DFT results

With r²SCAN, we obtain for Pd5Ni2 (001) [I4/mmm, #139] (top layer Pd, then Ni) a work function φ of 4.90 eV.
Calculations on Sc4GeAs2Se (10-1) [P2/m, #10] (top layer Sc2AsSe, then Sc2GeAs) with r²SCAN yield a work function φ of 3.70 eV.
With HSE, we obtain for a randomly substituted solid solution of Ca0.35Sr0.65MoO4 [I4_1/a, #88] a conduction band edge near k = (0.35, 0.54, 0) relative to the VBM of 5.37 eV.
With r2SCAN with HSE06 band edges, we obtain for a magnesium vacancy defect in Mg3P2 [Ia-3, #206] (defect formation energy minimized over growth conditions) (remark: further charges may be stable) a formation energy (EF = Eg/2) of 2.46 eV.
Calculations on RhTaGe (001) [Pnma, #62] (top layer Rh, then Ge) with r²SCAN yield an isotropic part of the surface stress tensor (positive for tension) of 4.2 N/m.
Calculations on Ta2NiMg2O8 (001) [C2/c, #15] (top layer a half-occupied layer of O, then O, a half-occupied layer of O and O, from the bulk band edges) with HSE yield an E_vac − E_VBM of 7.87 eV.
Calculations on Zn2Si2SbAs3 (11-1) [C2, #5] (top layer ZnSiSbAs, then ZnAs, from the bulk band edges) with r²SCAN yield an E_vac − E_CBM of 3.98 eV.
Calculations on a dilute Ni dopant in B2 RuSi with r²SCAN (remark: it replaces Si) yield an enthalpy of solution at saturation of -0.25 eV, a solute relaxation volume of -1.3 Å³ per solute atom and a magnetic moment m of the solute of 0.9 Bohr magnetons.
With r2SCAN+U, we obtain for the (100) surface of Sr2MnMoO6 [I4/m] (ending in half a plane of O over half a plane of O and Sr2MnMoO2) a sphere-integrated magnetic moment of the topmost manganese atoms of 3.87 Bohr magnetons and a sphere-integrated magnetic moment of the topmost molybdenum atoms of 0.02 Bohr magnetons.
Calculations on L12 ZnCu3 (100) (top layer CuZn, then 2 Cu and, on the other side, top layer 2 Cu, then CuZn) with r²SCAN yield an averaged surface energy E_surf of 1.62 J/m2 and a mean direction-averaged surface stress (tensile positive) of 1.3 N/m.
Calculations on SnBeAg2Te4 (110) [I-42m, #121] (top layer a half-occupied layer of Ag, then Te) with r2SCAN+rVV10 yield a surface energy γ of 0.54 J/m2.
With r2SCAN+rVV10 with HSE06 band edges, we obtain for a bismuth vacancy defect in ScBiTe3 [R3m, #160] (defect formation energy minimized over growth conditions) a formation energy at the VBM for charge state +1 of 1.48 eV, a formation energy at the VBM for charge state 0 of 1.12 eV, a formation energy at the VBM for charge state -1 of 1.13 eV, a formation energy at the VBM for charge state -2 of 1.16 eV and a formation energy at the VBM for charge state -3 of 1.23 eV.